Simulation summary

With r²SCAN, we obtain for PbMg2SiP4 (#82) a hole mass (harmonic mean over directions) of 0.347 m_e, a shear modulus (Hill average) of 31.03 GPa, a Young's modulus (Hill average) of 80.41 GPa, an energy of mixing from MgSiP2 and MgPbP2 in the I-42d structure of 3.774 meV/atom, a Poisson's ratio (Hill average) of 0.296 and a longitudinal speed of sound in a polycrystal of 5.447 km/s.
Calculations on ScIn2Ga2N5 (Cm) with r2SCAN+SOC (remark: doubtful) yield a hole mass (harmonic mean over directions) of 0.543 m_e.
Calculations on SrAg2GeS4 (I222) with optB88-vdW yield a hole mass (harmonic mean over directions) of 0.438 m_e.
Calculations on Sr4CaS5 (I4/mmm) with r²SCAN yield a hole mass (harmonic mean over directions) of 0.567 m_e.
Calculations on Ca4H3F5 (P-43m) with r²SCAN yield a hole mass (harmonic mean over directions) of 2.185 m_e, a median energy of the optical transitions of 10.48 eV and an energy of mixing from CaF2 and CaH2 in the Fm-3m structure of 6.975 meV/atom.
Calculations on HfLi2K2Se4 (#12) with OFR2 (remark: doubtful) yield a hole mass (harmonic mean over directions) of 0.592 m_e.
Calculations on Ag3LiCl4 (#121) with r2SCAN+D4+SOC yield a hole mass (harmonic mean over directions) of 1.564 m_e.
With BLYP, we obtain for ordered ZnSe0.6Te0.4 (#160) a hole mass (harmonic mean over directions) of 0.211 m_e.
With HSE06, we obtain for HgBaKSb (#216) a hole mass (harmonic mean over directions) of 0.390 m_e.
Calculations on a 2D sheet of CoCl3 (#148) (2-layer) with r2SCAN+rVV10 yield a hole mass (harmonic mean over directions) of 3.279 m_e.
Calculations on Ta3VO10 (P1) with PBEsol yield a hole mass (harmonic mean over directions) of 4.190 m_e and an energy of mixing from Ta2O5 and V2O5 in the C2/c structure of 17.75 meV/atom.
Calculations on FeAsSe (#14) with r²SCAN yield a hole mass (harmonic mean over directions) of 2.045 m_e.